When the band of the O-H stretch of weakly hydrogen-bonded OH bonded to Si (the higher in wavenumber of 2 such; one mode per cell) at the reacting site before the step O-HfI3* + H2O → O-HfI2(OH)* + HI (earlier: HfI4 binds at O-H and loses I as HI) on SiO2(101) (α-cristobalite, 4.9 single silanols/nm²) (1.6 nm² supercell) is calculated with r²SCAN+rVV10 (remark: such values missed their lab check in r2SCAN+rVV10; rough for a hydrogen-bonded group), the anharmonicity-corrected wavenumber (Morse model) is 3590 cm⁻¹.